First-principles data

Within SevenNet-l3i5 (machine-learned potential), Mg3La2O6 (R3m) (remark: doubtful: the cell is unstable against strain in DFT) is found to have a polycrystalline shear modulus in the Voigt-Reuss-Hill approximation of 28.27 GPa, an E_Hill of 77.12 GPa, a single-crystal elastic constant C11 of 134.2 GPa, a single-crystal elastic constant C12 of 77.96 GPa, a single-crystal elastic constant C13 of 68.56 GPa and a single-crystal elastic constant C33 of 152.6 GPa.
LiTaIrAl (F-43m, cubic) was studied in PET-OMat-S+D3(BJ) (machine-learned potential), where its polycrystalline shear modulus in the Voigt-Reuss-Hill approximation equals 107.0 GPa, its E_Hill equals 270.6 GPa, its single-crystal elastic constant C11 equals 282.5 GPa, its single-crystal elastic constant C12 equals 146.7 GPa, its single-crystal elastic constant C44 equals 145.0 GPa and its ν_VRH equals 0.265.
Within DFT (LDA), Ba2CaSb2 (P-3m1, trigonal) is found to have a polycrystalline shear modulus in the Voigt-Reuss-Hill approximation of 10.23 GPa, an E_Hill of 27.70 GPa, a single-crystal elastic constant C11 of 46.11 GPa, a single-crystal elastic constant C12 of 30.90 GPa, a single-crystal elastic constant C13 of 18.74 GPa and a single-crystal elastic constant C33 of 55.79 GPa.
Within PET-OMat-S (machine-learned potential), VSi (P213, cubic) is found to have a polycrystalline shear modulus in the Voigt-Reuss-Hill approximation of 61.88 GPa, an E_Hill of 165.3 GPa, a single-crystal elastic constant C11 of 293.0 GPa, a single-crystal elastic constant C12 of 104.8 GPa, a single-crystal elastic constant C44 of 46.45 GPa and a ν_VRH of 0.336.